Formula & Symmetry & Case & Method & Shortest Hf–O bond length, q = +2 [angstrom] & Displacement of Hf from the lattice site in charge state +2 [angstrom] \\
\hline
Aurivillius-phase SrBi$_2$Ta$_2$O$_9$ & #36 & hafnium replacing strontium & r2SCAN & 2.10 & 0.33 \\